First-principles data

We ran DFT (r2SCAN) on Sr$_2$CuPdO$_4$ (P2$_1$/m) and found that its mass density is 5.77 g/cm^3, its energy relative to competing phases is 54 meV atom⁻¹ and its cohesive energy E$_c$ is 4.73 eV per atom.